First-principles data

At the HSE06 with spin–orbit coupling level, n-type carriers in ordered SrSe0.25S0.75 (P4/mmm) shows a Seebeck coefficient at 600 K and a carrier concentration of 1e+18 cm⁻³ of -581 uV/K, a Seebeck coefficient at 600 K and a carrier concentration of 1e+19 cm⁻³ of -384 uV/K, a Seebeck coefficient at 600 K and a carrier concentration of 1e+20 cm⁻³ of -195 uV/K and a Seebeck coefficient at 600 K and a carrier concentration of 1e+21 cm⁻³ of -56 uV/K.